A surface Hf atom (bonded to 6 O, and to O of the adsorbate; 1.8 Å below the adsorbate-free surface's top heavy atom) beside intact adsorbed COS on OH-terminated m-HfO2(-111) (terminal OH: 2.3 nm⁻², bridging OH: 2.3 nm⁻²) (adsorbed at an areal density of 0.76/nm²) was studied in PBEsol ΔSCF on r2SCAN+rVV10 geometries (remark: its lab check passed, but had no case like this; its calibration, in a metal, may not carry over; at best metastable, as a reacted form is lower; less sure for a transition metal in a compound), where its BE(Hf 4f7/2) relative to E_vac of the surface prior to adsorption (single-line experimental calibration) equals 21.22 eV.